[r2SCAN ΔSCF on r2SCAN+rVV10 geometries] bare Ge(100), with buckled dimers (p(2×2)), C atom (bonded to 2 H and 2 C) of intact adsorbed EtCOOH, coverage 0.78 per nm² (remark: not checked against measurements): initial-state part of the C 1s shift (relative to C bonded to 2 H and 2 C in gaseous EtCOOH) = 1.07 eV